Computed values

Formula & Symmetry & Functional & Formation energy from the elements [eV atom⁻¹] & expt. \\
\hline
Ni2Rh6Ga & C2/c & r²SCAN & -0.10 & - \\
BaSrAuP & F-43m & r²SCAN+rVV10 & -1.03 & - \\
HgCsSiTe$_{3}$ & #12 & r²SCAN+rVV10 & -0.49 & - \\
MoNa$_{2}$Cl$_{6}$ & #148 & r²SCAN+U+rVV10 & -1.53 & MoNa2Cl6 (phase not stated): formation enthalpy = -1372 kJ/mol \\
La8Cu2Au & C2/m & r²SCAN & -0.21 & - \\
Na3USe4 & Cmmm & r²SCAN+rVV10 & -1.40 & - \\
IrLaCa$_{2}$Sr & #123 & r²SCAN & -0.32 & - \\
Pd$_{7}$La$_{3}$As$_{4}$ & #12 & r²SCAN & -1.01 & - \\